DFT results

With r2SCAN+rVV10, we obtain for a slab model of the tetragonal Hf0.5Zr0.5O2 (101) surface (P42/nmc, free-standing, 6 cation layers) (indexed on a 3.6 × 3.6 × 5.2 Å cell, Hf and Zr in alternate planes, bare, doped with 1 Ti for Hf per 45 Å² cell, dopants in the second cation layer) (remark: not checked against measurements) a mean effective coordination number of Ti of 4.7, a mean bond length of Ti of 1.927 Å, a mean Bader charge of Ti of 2.33 e and a mean change in the bond vectors far from the dopants of 0.02 Å.